Simulation summary

Task: estimate the r²SCAN+rVV10 result for a gain peak (mostly the rock of CH3 bonded to N) in the infrared difference spectrum (after less before, reacting groups only, field normal to the surface, 20 cm-1 line width) of the step SiMe3(NMe2) → SiMe3* + NMe2* on W(110) (clean) (cell covering 1.1 square nanometres) (remark: not checked against measurements; the product may have lower forms).
Answer: IR intensity gained per cell (single-line equivalent at equal height) 4.1 km/mol

Task: estimate the HSE06 on r²SCAN geometries result for a Zn atom (bonded to 3 O; to 4 O without the defect; 1.83 Å from the defect) at an O vacancy (charge 0; the missing O was bonded to 1 Ga and 3 Zn; nearest metals Zn at 1.4 Å, Zn at 1.8 Å, Zn at 1.9 Å, Ga at 3.0 Å and Zn at 3.4 Å) in amorphous Ga-Zn mixed oxide with a molar Ga-to-Zn ratio of 1:5 (remark: such values missed their lab check; a learned potential made the glass; includes a lasting rearrangement of the glass).
Answer: ⁶⁷Zn NMR quadrupolar coupling parameter C_Q 23.7 MHz

Q: What does DFT-HSE06 give for the complex formed by zirconium incorporated on the silicon sublattice and carbon incorporated on the oxygen sublattice in low quartz (silicon(IV) oxide) (ground-state structure at each charge state q) (remark: depends on the cell's size; not checked against measurements)?
A: The change in charged-state formation energy at EF = VBM, q = +2, hydrostatic ΔV/V = -1.5% is 10 meV, the change in charged-state formation energy at EF = VBM, q = +2, hydrostatic ΔV/V = +1.5% is 2 meV, the strain-induced shift in formation energy under -2% in-plane biaxial strain on (001), q = +2, EF = E_VBM is 110 meV, the strain-induced shift in formation energy under +2% in-plane biaxial strain on (001), q = +2, EF = E_VBM is -55 meV, the change in defect formation energy at -1% strain under uniaxial stress along [100] for charge state +2, most favorable orientation, Fermi level at the VBM is -64 meV and the change in defect formation energy at +1% strain under uniaxial stress along [100] for charge state +2, most favorable orientation, Fermi level at the VBM is -103 meV.

Task: estimate the r²SCAN on HSE06 geometries result for N on O's site next to N on O's site in HfZrO4 [Pc] (polar orthorhombic phase, Hf and Zr in alternate (001) planes, charge +3, spin 1/2, on the O site with 2 Hf and 1 Zr at a mean 2.11 Å and the O site with 2 Hf and 2 Zr at a mean 2.19 Å, about C1 symmetry, nucleus: Hf with 6 O at 1.96 to 2.35 Å and 2 N at 2.21 to 2.70 Å, 2.7 Å from the atom with the most spin).
Answer: net spin within the atom's Voronoi cell 0.032 electrons

Q: What does DFT-r2SCAN give for a Ga atom (bonded to 4 O; 3.87 Å from the defect) at interstitial H (charge -1; as a hydroxyl; nearest metals Ga at 2.4 Å, Zn at 2.7 Å, Ga at 2.7 Å, Ga at 3.0 Å and Zn at 3.1 Å) in amorphous Ga-Zn mixed oxide with a molar Ga-to-Zn ratio of 2:1 (remark: not checked against measurements; a learned potential made the glass; metals trap two of the electrons; without the cell's charged background, about 0.2 eV higher per unit of positive charge; with the core hole its sign may differ)?
A: The initial-state chemical shift of the Ga 1s binding energy from its mean in the defect-free film is 0.52 eV and the change in the atom's initial-state Ga 1s binding energy on introducing the defect is 0.08 eV.

Q: What does r²SCAN+rVV10 give for the band of the symmetric B-H stretch of BH2 bonded to two Si (one mode per cell) at the reacting site after the step BH3(g) → BH2* + H* (at neighbouring atoms of two dimers in one row (bare Si and bare Si)) on Si(001)-2×1 with adsorbed H on all spectator sites (cell covering 2.4 square nanometres) (remark: the product may have lower forms)?
A: The average interatomic distance in the bonds that stretch is 1.197 Å and the longitudinal Cartesian force constant between the bonded atoms is 21.5 eV/Å².

Task: estimate the DD-PBE0 on HSE06 geometries result for the complex formed by a copper interstitial defect and nitrogen incorporated on the oxygen sublattice in alpha-aluminum(III) oxide [R-3c] (charge +3, spin 3/2, about C1 symmetry, nucleus: O with 4 Al at 1.90 to 2.09 Å and 1 Cu at 1.98 Å, 3.9 Å from the atom with the most spin).
Answer: ¹⁷O isotropic hyperfine coupling constant -8.24 MHz, uniaxial hyperfine constant b of the oxygen-17 nucleus (A∥ = a + 2b) -5.32 MHz, nuclear quadrupole coupling constant of ¹⁷O 2.36 MHz and net spin within the atom's Voronoi cell 0.076 electrons

Task: estimate the HSE06 on r²SCAN geometries result for the O atom (of those within 4 Å) whose 1s level changes most at an O vacancy holding one H (charge -1; with two electrons trapped on metals) in amorphous In-Ga-Zn oxide (In:Ga:Zn = 3:2:1) (remark: such values missed their lab check; a learned potential made the glass; most sites may ionize in a larger cell; some sites include a lasting rearrangement of the glass; most sites are probably less stable than at charge +1).
Answer: unsigned ¹⁷O QCC (C_Q), avg. of 32 sites 4.11 MHz, minimum magnitude of the ¹⁷O quadrupolar coupling constant C_Q over 32 sites 1.77 MHz, upper end of the range of ¹⁷O C_Q magnitudes across 32 sites 7.03 MHz, variability (1 SD) in the magnitude of the ¹⁷O QCC (C_Q) across 32 sites 1.37 MHz, mean magnitude of the ¹⁷O quadrupolar coupling constant C_Q over the 8 sites coordinated by 2 In and 1 Ga 4.83 MHz and ¹⁷O NQCC magnitude abs(C_Q), averaged over the 3 sites where it is bonded to 2 In, 1 Ga and 1 Zn 3.24 MHz

Task: estimate the DFT-HSE06 result for sodium incorporated on the aluminum sublattice in aluminium nitride (charge -1, spin 1/2, about Cs symmetry, nucleus: N with 4 Al at 1.88 to 1.90 Å, 2.83 Å from the atom with the most spin, mean of 2 alike).
Answer: ¹⁴N isotropic hyperfine coupling constant 3.62 MHz, dipolar hyperfine coupling T of ¹⁴N (A∥ = A_iso + 2T) 2.71 MHz, ¹⁴N quadrupole coupling constant e²qQ/h -0.07 MHz, net spin within the atom's Voronoi cell 0.046 electrons, l = 0 projected spin population in the atom's PAW sphere 0.002 electrons and integrated p spin density inside the atomic PAW sphere 0.035 electrons

Task: estimate the optB88-vdW//rev-vdW-DF2 result for adsorbed SiHOC(CF3)(CHC(CF3)(O)) on Ir(100) (remark: the same calculation in rev-vdW-DF2 missed its lab check).
Answer: formation energy relative to H2O(g), CH4(g), SiH4(g), HF(g) and H2(g) 5.33 eV

Task: estimate the DFT-HSE06 result for the complex formed by iron incorporated on the gallium sublattice and boron incorporated on the gallium sublattice in gallium mononitride (charge +1, spin 3, about C1 symmetry, nucleus: Ga with 4 N at 1.94 to 1.96 Å, 3.18 Å from the atom with the most spin) (remark: a state with opposed spins is lower; not HSE06's ground state; the isotropic part lacks core polarization).
Answer: smallest-magnitude principal value of the ⁶⁹Ga hyperfine tensor 3.94 MHz, gallium-69 hyperfine parameter along the principal axis of second-strongest coupling 4.53 MHz and largest-magnitude principal value of the ⁶⁹Ga hyperfine tensor 7.02 MHz

Task: estimate the DFT-PBEsol result for the band of the C-H stretch of CH2 bonded to C and N (mixed with the C-H stretch of CH3 bonded to N; the lower in wavenumber of 2 such; 4 modes per cell) at the reacting site after the step N-H* + Hf(NEtMe)4 → N-Hf(NEtMe)3* + HNEtMe on β-Si3N4(0001) with 6.0 NH2 and 6.0 NH per nm² (1.5 nm² cell) (remark: the product may have lower forms).
Answer: average interatomic distance in the bonds that stretch 1.119 Å